Simulation summary

Zr5Sn (Cmmm); r²SCAN; formation energy: -0.25 eV/atom
As1 Mg3 N1 (Cmcm); r²SCAN+rVV10; net magnetization: 0.00 μ_B/atom
2H-tantalum(IV) selenide (P6$_3$/mmc); r²SCAN (remark: the magnetic order is undecided); largest local moment: 0.41 Bohr magnetons; absolute value of the spin polarization at E$_F$: 38 %
Br1 F8 N1 (Cm); HSE; theoretical minimum vertical gap between the valence and conduction bands: 5.66 eV
B4 Ir5 Sr2 (Fmmm); r²SCAN; minimum plasma energy over polarizations: 3.24 eV
Bi1 P1 S2 Se2 (P$\bar{1}$); HSE; theoretical minimum vertical gap between the valence and conduction bands: 2.29 eV
Ni16 P6 Ru4 Ti3 (C2); r²SCAN; transport spin polarization (negative if minority spins dominate): 0.0 %; lowest intraband plasma frequency over all polarization directions: 0.82 eV; highest Drude plasma frequency along any direction: 1.28 eV; ρ$_{0λ}$: 43.8 10⁻¹⁶ Ω m²; (ρλ)_min (best transport axis): 33.5 10⁻¹⁶ Ω m²; resistivity scaling figure of merit ρ$_0$ × λ (worst axis): 67.4 10⁻¹⁶ Ω m²
Cs2 Ge3 Ir3 (P$\bar{6}$m2); the learned potential PET-MAD, at its own relaxed structure and not DFT's; MLIP-relaxed volume: 27.36 A^3/atom; ML-potential energy of formation for structures optimised with the same potential: -0.244 eV/atom; formation energy with respect to competing phases, with relaxations and energies from the same ML interatomic potential: 118 meV atom⁻¹
Al1 Co1 O8 V2 (P2); HSE; theoretical minimum vertical gap between the valence and conduction bands: 2.32 eV
Ag1 Na2 Se4 V1 (Pc); HSE; theoretical minimum vertical gap between the valence and conduction bands: 1.28 eV
LuAlF6 (C2/m); r²SCAN; formation energy: -4.10 eV/atom
In2S3 (I41md), element: In; PBEsol, harmonic; DFT-PBEsol per-axis ⟨u²⟩^(1/2) of In at T = 298 K: 0.157 Å